Simulation summary

At the PBEsol on HSE06 geometries level, Ir on Al's site in wurtzite AlN (P63mc) (charge -1, spin 3/2, about C3v symmetry, nucleus: Al with 4 N at 1.88 to 1.90 Å, 5.3 Å from the atom with the most spin, mean of 6 alike) (remark: the isotropic part lacks core polarization) shows an isotropic component of the aluminum-27 hyperfine interaction of 1.53 MHz and a ²⁷Al anisotropic hyperfine constant b (A∥ = a + 2b) of 0.16 MHz. According to PBEsol on HSE06 geometries, a nearest-neighbor Mg_Al–Zn_Al pair in α-aluminium oxide (#167) (charge 0, spin 1, about C1 symmetry, nucleus: Al with 6 O at 1.83 to 2.01 Å, 1.84 Å from the atom with the most spin) (remark: the isotropic part lacks core polarization) has an isotropic component of the aluminum-27 hyperfine interaction of -8.87 MHz and a ²⁷Al anisotropic hyperfine constant b (A∥ = a + 2b) of 0.50 MHz.